NaH2Se(SeH) (P21) by r2SCAN => volume 20 Å³ per atom
LiICl4 (C2/c) by r2SCAN+D4 (remark: without LO-TO splitting) => highest zone-center phonon 374 cm⁻¹
BaAcTe₄ (P4mm) by r2SCAN+rVV10, from the Fermi surface => mean plasma frequency 4.12 eV
PbZrO3 (R3c) by r2SCAN => electronic permittivity 5.50, lowest optical vibration at Γ 52 cm⁻¹, highest vibration at Γ, with the longitudinal shift 786 cm⁻¹; vs expt.: PbZrO3 (Pbam): electronic permittivity 4.8
Na₅Zr₂F₁₃ (C2/m) by HSE06 => calculated band gap 8.6 eV
ScMgRh₂ (Fm3̄m) by PBEsol => volume 15 Å³ per atom
RbMg₂As₂H (I4mm) by r2SCAN with independent particles and r2SCAN's gap => electronic permittivity by independent particles 6.48, spread of the onset of absorption between polarisations 0.44 eV
CsCrI₃ (Pm3̄m) by r2SCAN+rVV10 => volume 37 Å³ per atom
Li₂MgCd (F4̄3m) by r2SCAN => least plasma energy over polarisations 7.14 eV, share of sunlight that a flat surface absorbs 22 %, plasmonic quality −ε1/ε2 at 250 nm 2.12, reflectance at 250 nm 70 %, transmittance of daylight through a film 10 nm thick 62 %, contrast of the reflectance between polarisations at 250 nm 0 points
Sb₂S₂ICl (Pmc2₁) by r2SCAN => electron effective mass 0.55 electron masses
Be(OH)F (Pna2₁) by r2SCAN => formation energy -2.5 eV per atom
Na2Au8InAl7 (P1) by r2SCAN => magnetic moment 0.0 μB per atom